At the r2SCAN+D3(BJ)-ATM level, Nb3Te in Pm-3n shows a density of states within about 0.4 eV of the Fermi level of 0.474 states/eV per atom.
At the LDA level, the (010) surface of SnTaNbO6 in Cm (5.8 Å film) shows an ionization potential of 7.17 eV.
At the r2SCAN+rVV10 level, tetragonal Cs2CuMnCl6 (cesium copper manganese chloride) in I4/mmm shows an energy of formation of -1.76 eV per atom.
At the HSE03 level, the (110) surface of Si2C in I41/amd (4.6 Å film) shows an ionization potential of 5.47 eV.
At the vdW-DF-C09 level, the (100) surface of SrPd2InSn in P4/nmm (7.0 Å film) (remark: doubtful: it includes the strain energy of another functional's geometry) shows a surface energy of 1.12 J/m².
According to optB88-vdW, tetragonal CaMgP4Si2(100) surface in I-4 (film thickness 15.8 Å) (remark: doubtful: it includes the strain energy of another functional's geometry) has a surface energy of 0.98 J/m².
According to HSE06, orthorhombic Ca4GeO8Pb in Cmmm has an energy of formation of -2.24 eV per atom.
According to PBEsol, a neutral P-on-Ge antisite defect (PGe) in tetragonal CaGePRh2 in I4mm (25-atom simulation cell, with respect to the elemental phases) has a defect formation energy of -0.31 eV.